Computed values

Crystal & System & Theory & Remark & log₁₀[r$_{uptake}$(H-terminated Ge)/r$_{uptake}$(SiO$_{2}$)] at 550 °C \\
\hline
Ge(100)-(2×1), with one H on each dimer atom versus amorphous SiO2 with 4.1 OH per nm² & initial uptake of SnCl4 with no inhibitor, precursor at 10 Pa & transition-state theory on optB88-vdW//r2SCAN+rVV10 (no better than guessing on published processes) & r2SCAN+rVV10 missed its lab check on sticking probabilities; first steps on ideal surfaces, not a film's selectivity; one patch of a glass that a learned potential made; the slab has a lower form; this approach missed its lab check on selectivity; uptake on H-terminated Ge is rough; uptake on SiO2 may be too low & -1.7 \\